First-principles data

| Crystal | Case | Theory | Remark | ¹⁷O quadrupole coupling C_Q (eQV_zz/h) [MHz] |
|---|---|---|---|---|
| amorphous InGaZnO4 | O atom (bonded to 1 In, 1 Ga and 1 Zn; 3.72 Å from the defect) at an O vacancy (charge 0; the missing O was bonded to 1 In, 1 Ga and 1 Zn; nearest metals Zn at 1.6 Å, Ga at 1.9 Å, In at 1.9 Å, Ga at 2.6 Å and Ga at 3.0 Å) | LAK on r2SCAN geometries | such values missed their lab check; a learned potential made the glass | 3.95 |